PBEsol run on NiCu3 [R-3m], (11-20) surface, 5.0 Å film finished: net magnetic moment = 0.08 μB/atom
PBEsol run on Ni8CuAu [C2/m, #12] (remark: doubtful: it relaxed to a cell whose proportions differ from the given one's by over 8%) finished: net magnetic moment = 0.44 μB/atom
r2SCAN run on Fe4ZnGa(100) surface [C2/m, #12], film 10.5 angstroms in thickness finished: net magnetic moment = 1.77 μB/atom
OFR2 run on MnPd3Pt2 [C2] (remark: not the ground state) finished: net magnetic moment = 0.79 μB/atom
r2SCAN run on D022 VAl3(100) surface, film 5.6 angstroms in thickness finished: net magnetic moment = 0.21 μB/atom
HSE06 run on CaRuO3(11-20) surface [R-3c, #167], film 8.2 angstroms in thickness finished: net magnetic moment = 0.40 μB/atom
HSE12 run on Fe2GeO5(001) surface [Cmcm, #63], film 9.4 angstroms in thickness finished: net magnetic moment = 1.00 μB/atom
HSE06 run on Co3Al(110) surface [Fm-3m, #225], film 4.0 angstroms in thickness (remark: doubtful: the cells may be in different spin or electronic states, so their differences needn't come from the stated change) finished: net magnetic moment = 1.39 μB/atom